First-principles data

Compound; Space group; Case; Method; Remark; Result
the reaction CH3C(C)C(C)CHCHCC* → CH2C(C)C(C)CHCHCC* + H* on Ru(0001); -; -; harmonic transition-state theory on r2SCAN+rVV10//rev-vdW-DF2; the same calculation in rev-vdW-DF2 missed its lab check on barriers; "log10 k_fwd (s⁻¹) at 200 °C 6.2; log10 k_fwd (s⁻¹) at 300 °C 7.4; log10 k_fwd (s⁻¹) at 400 °C 8.2; log10 of the site-normalized backward rate constant in s⁻¹ at unit coverages, 300 °C 4.7"
CH3C(CH)NH2* → CH3C(CH)NH* + H* on the Si-terminated CoSi2(111) surface; -; -; r2SCAN+rVV10//rev-vdW-DF2; not checked against measurements; reaction energy with each species adsorbed separately -0.74 eV
solid Ga(MeCN)Cl3; -; molecular crystal, space group P21/c; rev-vdW-DF2; "this method missed its lab check on differences between like compounds; melting and decomposition are ignored; this method overstates metal-organics' vapor pressures, on average over tenfold; this functional's sublimation energies depend on the pseudopotentials"; "log10 of the 25 °C saturation vapor pressure in Pa -3.8; log10 of the 125 °C saturation vapor pressure in Pa 0.9; log10 of the 175 °C saturation vapor pressure in Pa 2.5; log10 of the 225 °C saturation vapor pressure in Pa 3.7; temperature giving 1 Torr saturation vapor pressure over the solid 436 K"
amorphous InGaZnO4 with a low mass density of 5.24 g cm⁻³; -; Zn atom (bonded to 4 O at 1.92 to 2.01 Å), defect-free, quenched sample 3; r2SCAN; "such values missed their lab check; a learned potential made the glass"; "⁶⁷Zn quadrupole coupling constant (C_Q) 38.2 MHz; asymmetry ηQ of the quadrupole coupling tensor 0.42"
gaseous IrCp(cod); -; name: (1,5-cyclooctadiene)(cyclopentadienyl)iridium; r2SCAN-D4//ωB97X-D3(BJ); "not checked against measurements; the ion is at best metastable"; "EA_adiab -0.50 eV; first VDE of the corresponding monoanion 0.37 eV"
zinc-blende gallium phosphide; -; F interstitial, charge -1, no free-carrier scattering, 1e20 defects/cm³; r2SCAN + T-matrix and Boltzmann transport; "this method missed its lab check on dopants that give free carriers; the defect's scattering is probably a little low"; "lattice contribution to thermal conductivity at 300 K including boundary scattering with Lb = 20 nm 6.24 W/(m·K); lattice contribution to thermal conductivity at 300 K including boundary scattering with Lb = 100 nm 13.4 W/(m·K); lattice contribution to thermal conductivity at 300 K including boundary scattering with Lb = 1000 nm 26.9 W/(m·K)"
interstitial N at the Σ7 (321)[-111] symmetric tilt grain boundary in CsCl-type RuAl; -; 1.0 solute atoms per nm²; RPBE; not checked against measurements; most-stable-site segregation energy, bulk RuAl same-site reference, negative when bound -0.70 eV
gas-phase dissociation MoO(OEt) → Mo(OEt) + O; -; -; B2GP-PLYP-D3(BJ)//ωB97X-D3(BJ); not checked against measurements; energy required to break the bond at T = 0 K 6.96 eV
aqueous Si-O scission with HF as the etching species (Si(OH)3-OSiF3 cluster for SiO2); -; 3 further explicit waters, etchant at 1 mol/L, associative path; ωB97M-V/SMD//B3LYP-D4; this method missed its lab check; "ΔE‡_elec(gas) contribution to ΔG‡ (25 °C) -9.6 kJ/mol; solvation contribution to the Gibbs free energy of activation (implicit solvent, 25 °C) -10.8 kJ/mol; ΔZPE‡ at 25 °C 6.7 kJ/mol; thermal enthalpy part of the Gibbs energy barrier at 25 °C -1.9 kJ/mol; entropic contribution (−TΔS‡) to the Gibbs free energy of activation at 25 °C 56.4 kJ/mol"
wurtzite gallium nitride; -; substitutional Pt impurity at the Ga site; HSE06; a charge may not be stable; lower limit of the stable charge states -2 e
β-silicon nitride; #176; pair made of a substitutional Ti impurity at the Si site and the H interstitial, charge 0, spin 1/2, about Cs symmetry, nucleus: Ti with 5 N at 1.91 to 2.54 Å and 1 H at 2.32 Å, part of the defect and with the most spin; HSE06; "transition-metal guests' couplings missed their lab check; much of the isotropic part may be the PAW potential's error; the orbital term is left out, and may be large"; "principal value of A(⁴⁷Ti) with the smallest magnitude 14.7 MHz; principal value of A(⁴⁷Ti) with the second-largest magnitude 39.2 MHz; principal value of A(⁴⁷Ti) with the largest magnitude 67.3 MHz; a_iso^core(⁴⁷Ti) 54.0 MHz"
second transition state in the aqueous cleavage of the Si-O bond of Si(OSiH3)2(OH)-OSiH3 (a cluster model of SiO2) by HF with H3PO4; -; "3 further explicit waters, etchant at 1 mol/L, its parts already together, associative path; at this point: H transfer"; ωB97M-V/SMD//B3LYP-D4; -; "Wiberg bond order between the central Si and the leaving O 0.46; IAO charge on the central Si atom 1.91 e; IAO charge on the leaving O -0.91 e"
detachment of the CCHCHCHCH ring from Ir(cyclo[CCHCHCHCH])(CO)2* on Ir(111), with the ring and Ir(CO)2 both remaining adsorbed; -; -; rev-vdW-DF2; -; "breaking Ir-C bond distance at the TS 2.54 angstrom; imaginary frequency of the transition state (magnitude, rigid slab) 46 cm^-1; net charge on the adsorbate at the saddle point (Bader partitioning) -0.08 e; ZPE(TS) − ZPE(reactant state) -0.01 eV"
gas-phase dissociative ionization e⁻ + MoO2Me → MoO2⁺ + CH3 + 2 e⁻; -; -; CCSD(T)//ωB97X-D3(BJ); "not checked against measurements; some of this molecule's thresholds have a large triples correction"; thermochemical reaction threshold ΔE(0 K) 11.48 eV
interstitial H2O (molecular or as 2 OH) in a-In-Ga-Zn-O with In:Ga:Zn = 3:1:2; -; at a site beside a void where it rests at charge 0 as two hydroxyls, with O bonded to Ga at 1.86 Å, Zn at 2.02 Å, and O bonded to In at 2.11 Å, In at 2.33 Å; HSE06 (relaxed in HSE06); "a learned potential made the glass; not checked against measurements, and a related check on crystals missed; one site in one model"; reaction energy for dissociation of the molecule into two hydroxyls -0.71 eV
w-aluminum nitride; -; substitutional P impurity at the Al site, charge -2, P relaxed off the site, no free-carrier scattering, 1e20 defects/cm³, 300 K, relaxation-time approximation; HSE06 (partly with r2SCAN force constants) + T-matrix and Boltzmann transport; "the same calculation in r2SCAN missed its lab check on dopants that give free carriers; the defect's scattering is probably a little low"; "50% accumulation frequency of the lattice thermal conductivity 4.4 THz; phonon MFP at 50% thermal conductivity accumulation 86 nm"
WF6 adsorbed on freestanding monolayer h-BN; -; coverage 0.74 per nm², intact; r2SCAN+rVV10; -; "d_min(W_ads···B_surf), nonbonded 4.00 angstrom; maximum change in W–F bond length upon adsorption 0.001 angstrom"
t-HfO2 (112) slab in vacuum (P42/nmc, 4 cation layers); -; indexed on a 3.6 × 3.6 × 5.2 Å cell, bare; LDA on r2SCAN+rVV10 geometries; not checked against measurements; total energy of the corresponding bulk phase relative to the bulk m-phase (P21/c) 114.6 meV per cation
reaction of adsorbed WOF4 with adsorbed SiH3 to form adsorbed WOF3 and SiH3F on W(110); -; -; optB88-vdW//rev-vdW-DF2; this method puts whole depositions too far uphill; reaction energy with each species adsorbed separately -1.02 eV
gas-phase reaction cyclo[CH(SiH3)CHCHCHCH] → CpH + SiH2; -; -; RPBE//PBE0-D3(BJ); not checked against measurements; reaction enthalpy at 298 K 217.2 kJ/mol
Rh(100); -; -; PBEsol; -; electron work function 5.24 eV
monoclinic (P21/c) Hf0.5Zr0.5O2 with Sc on 12.5% of the cation sites and compensating vacancies on 3.12% of the O sites; -; stress-free, one quasi-random Hf14Zr14Sc4O62 cell; HSE06; -; "direction-averaged clamped-strain static permittivity 17.6; smallest eigenvalue of the static εr tensor at zero strain change 15.3; middle principal static relative permittivity at fixed strain 18.3; largest eigenvalue of the static dielectric tensor at fixed strain 19.1"
the reaction SiClN(C(CH3)(NCH(CH3)2))(CH(CH3)2)* → SiN(C(CH3)(NCH(CH3)2))(CH(CH3)2)* + Cl* on Ni/Si-terminated NiSi(111); -; -; harmonic transition-state theory on RPBE//rev-vdW-DF2; the surface itself rearranges; "log10 k_fwd (s⁻¹) at 200 °C 8.9; log10 k_fwd (s⁻¹) at 300 °C 9.6; log10 k_fwd (s⁻¹) at 400 °C 10.1"
bixbyite indium oxide; -; pair made of a substitutional W impurity at the In site and a vacancy on the In sublattice, charge 0, on the In site with 6 O at 2.18 Å and the In site with 6 O at 2.13 to 2.23 Å, atom: O with 1 W at 1.81 Å and 2 In at 2.25 to 2.48 Å, 1.8 Å from the defect; HSE06 ΔSCF on r2SCAN geometries; such values missed their lab check; change in oxygen 1s binding energy from its perfect-crystal value 0.98 eV
the gas-phase reaction CH3CH(CH3)NC(CH3)NC(CH3)CH3 → CH3C(CH3)NC(CH3)NH + CH3CHCH2; -; -; r2SCAN+rVV10//PBE0-D3(BJ); the same calculation in ωB97M-V missed its lab check on main-group barriers; enthalpy of activation at 298 K for a single step 244.8 kJ/mol
ordinary Al–O bond in the vicinity of the interface of amorphous Al2O3 on amorphous SiO2; -; 0.6 Å into the amorphous Al2O3 from interface 1, total charge 0, reaction: Al-O + H2O → Al-OH + H-O; r2SCAN+rVV10; "one path at one site in one model; the bonds that change differ from those named; an end point may not be fully relaxed; more than one step, with one saddle converged; the path dips below its end; not checked against measurements"; back-reaction barrier, Eb,rev 0.16 eV
2×1-reconstructed Si(001), otherwise H-terminated; -; reaction Cl* + H* → HCl(g) (recombinative desorption) with one atom from each of two neighbouring top atoms that aren't dimerised (GeH-Cl and GeH-H), 2.36 nm² cell; rev-vdW-DF2//r2SCAN+rVV10; "r2SCAN+rVV10 missed its lab check on barriers; a higher saddle may lie on the way; a lower path may exist; the surface rearranged as it relaxed"; "ΔE‡ 1.54 eV; ΔE‡_rev (adsorbed products) 1.25 eV"
bare Ge(100), with buckled dimers (p(2×2)); -; C atom (bonded to H, O and 2 C) of intact adsorbed iPrOH, coverage 0.78 per nm²; r2SCAN ΔSCF on r2SCAN+rVV10 geometries; less sure, as electrons probably drifted into a level that the hole pulls down; binding energy Eb of the carbon 1s level with respect to the vacuum level of the surface without adsorbates (calibrated to one measured line) 291.71 eV
substitutional Sn on an Zn site near the amorphous Al2O3/amorphous InGaZn4O7 interface; -; 2.3 Å into the amorphous InGaZn4O7 from interface 1; HISS; "one site in one model; shallow levels aren't counted"; stable charge state across the a-InGaZn4O7 band gap 2 e
gaseous GaH3(OH2); -; name: aquatrihydridogallium; ωB97M-V//ωB97X-D3(BJ); -; energy of the relaxed cation relative to the cation at the neutral geometry -1.09 eV
oxygen-deficient Be-doped rutile TiO2 (1 Ti-site Be and 1 O vacancy in 16 f.u.); -; lowest arrangement found, stress-free, space group P1, the ideal rutile cell's axes a ≤ b, single domain at 0 K and fixed strain; PBEsol; "the same calculation in r2SCAN+rVV10 missed its lab check; the rutile cell is partly reconstructed; the rutile cell can't hold a distortion that may lower it; the cell is polar, so this may be a frozen ferroelectric's response; undoped rutile TiO2 comes out much too soft"; "dielectric constant along c between fields of ±1 MV/cm 203; field-induced polarisation along c at 1 MV/cm, stiffer sense 13.39 μC/cm2; dielectric energy density at 1 MV/cm along the stiffer of the ±c directions 5.82 J/cm³; change in c-axis polarization on applying 1 MV/cm along c with the softer polarity 22.34 μC/cm2; volumetric energy density stored on charging to 1 MV/cm along c with the softer bias polarity 8.76 J/cm³"
gaseous SnMe3(OSiH3); -; name: trimethyl(siloxo)tin; ωB97M-V//ωB97X-D3(BJ); the ion is at best metastable; "Sn 5p contribution to the orbital occupied by the extra electron at the optimized anion geometry 38 %; Sn 5s contribution to the orbital occupied by the extra electron at the optimized anion geometry 19 %; C 2p contribution to the orbital occupied by the extra electron at the optimized anion geometry 14 %; O 2p contribution to the orbital occupied by the extra electron at the optimized anion geometry 11 %; H 1s contribution to the orbital occupied by the extra electron at the optimized anion geometry 4 %; weight of the relaxed anion's excess-electron orbital outside the span of the occupied free-atom shells 5 %"